First-principles data

Task: estimate the r²SCAN result for CsGaBr₄ (Pnma, No. 62).
Answer: total magnetic moment per atom 0.00 μ_B/atom

Task: estimate the r2SCAN+U result for Ni2PdO4 (Cmmm).
Answer: formation enthalpy -0.95 eV/atom

Q: What does HSE06 give for Al6TeO12 (C2/m)?
A: The formation enthalpy is -2.67 eV/atom.

Q: What does an independent-particle absorption spectrum (r2SCAN, shifted to PBE0's gap) give for Ba7SrCaSi12O15(CN2)6N8 (P1) (gap: own, wavelength: 546, thickness: 500)?
A: The calculated absorption onset relative to the band gap is 0.14 eV, the refractive index n (λ = 546 nm) is 1.76 and the Δn at 546 nm is 0.220.

Task: estimate the PBEsol result for Sc₃BN (R3̄m, No. 166) (remark: the magnetic order is undecided).
Answer: total magnetic moment per atom 0.04 μ_B/atom

Q: What does HSE06 give for ScTa3S6 (R32) (temperature: 300)?
A: The κL along the highest-κL direction (BTE, HSE06, 300 K) is 37.45 W m-1 K-1, the average lattice thermal conductivity without isotope scattering at 300 K from the Boltzmann transport equation using HSE06 is 29.25 W m-1 K-1, the fractional four-phonon scattering rate Γ4/Γ_tot of heat-carrying phonons at 300 K from the HSE06 Boltzmann transport equation (BTE) is 3.0 %, the mean free path above which phonons carry half of the heat at 300 K (Boltzmann transport, HSE06) is 148.4 nm, the 300 K lattice thermal conductivity (LTC) along a from the Peierls–Boltzmann equation using HSE06 is 37.45 W m-1 K-1 and the lattice thermal conductivity along the b axis at 300 K from the Boltzmann transport equation with HSE06 is 37.45 W m-1 K-1.

Q: What does Meep, on r2SCAN with the gap of HSE06 give for RuGaAl (Fdd2, No. 43) (gap: HSE06, wavelength: 430, period: 100, width: 30, height: 150)?
A: The polarization extinction ratio (PER) of the wire grid at 430 nm is 31.3 dB and the WGP transmission T (λ = 430 nm) is 71 %.

Task: estimate the r²SCAN result for YZr2Pt2AuSb4 (I-42d).
Answer: density 10.13 g/cm3, decomposition energy ΔEd (compound minus competing phases) 106 meV atom⁻¹ and E_coh 4.90 eV/atom

Task: estimate the Boltzmann equation in r2SCAN, with Hf's mass set to 91.2 result for La₂Hf₂O₅S₂ (I4/mmm, No. 139) (temperature: 300, mass of: Hf, mass: 91.2).
Answer: directionally averaged κL at 300 K from the r2SCAN phonon BTE with one element's mass altered 8.85 W m-1 K-1, maximum directional κL at 300 K from the r2SCAN phonon Boltzmann transport equation with one element's mass modified 10.81 W m-1 K-1, r2SCAN BTE phonon thermal conductivity κph in the direction of poorest heat conduction at 300 K, with one element assigned a different mass 4.94 W m-1 K-1, κ_lat anisotropy ratio (max/min) at 300 K from the r2SCAN phonon BTE with mass substitution on a single element 2.19, orientationally averaged lattice thermal conductivity κl at 300 K with monoisotopic elements and mass substitution on one species (Peierls–Boltzmann equation, r2SCAN) 8.87 W m-1 K-1 and average phonon linewidth-to-frequency ratio at 300 K from the r2SCAN Boltzmann transport equation with the mass of one element modified 1.80 %

Q: What does r²SCAN give for HgZn₃ (Pnma, No. 62)?
A: The formation enthalpy is 0.10 eV/atom.

Task: estimate the Boltzmann equation in r2SCAN result for rock-salt AlN (temperature: 300, grain: 20).
Answer: r2SCAN BTE lattice thermal conductivity at 300 K, averaged over x, y and z 75.39 W m-1 K-1, smallest eigenvalue of the κL tensor at 300 K (r2SCAN-BTE) 75.39 W m-1 K-1, r2SCAN Boltzmann-transport lattice thermal conductivity anisotropy (highest/lowest direction) at 300 K 1.00, mean relative phonon linewidth at 300 K (BTE, r2SCAN) 0.81 %, off-diagonal share of the lattice thermal conductivity at 300 K from r2SCAN Boltzmann transport 0.81 % and direction-averaged κL (r2SCAN, 300 K, 20 nm grains) 22.6 W m-1 K-1
When AlN (P63mc) is measured, the thermal conductivity is 250 W/(m K) (ceramic).

Task: estimate the r²SCAN result for V₃W₆Mo₂ (C2/m, No. 12).
Answer: density 14.45 g/cm3, decomposition energy ΔEd (compound minus competing phases) 14 meV atom⁻¹, E_coh 6.73 eV/atom and density of states at the Fermi energy 0.42 per eV per atom